Simulation summary

Formula  Space group  Theory  Result
Si$_{4}$O$_{7}$S$_{2}$  C2  r²SCAN  volumetric mass density 2.24 g/cm^3; signed distance to the hull of all other phases (positive above) 55 meV atom⁻¹
SrSc$_{8}$As$_{4}$Se$_{6}$  P2/m  r²SCAN  volumetric mass density 4.65 g/cm^3; signed distance to the hull of all other phases (positive above) 24 meV atom⁻¹; crystal binding energy relative to isolated atoms 5.03 eV atom⁻¹; total DOS at the Fermi energy 0.27 per eV per atom
ordered MgSe$_{0.5}$S$_{0.5}$  Pmc2$_{1}$  r²SCAN  E$_{f}$ -1.56 eV atom⁻¹
PdAlF7  P21/c  HSE06  theoretical smallest valence-to-conduction band separation at the same k-point 2.62 eV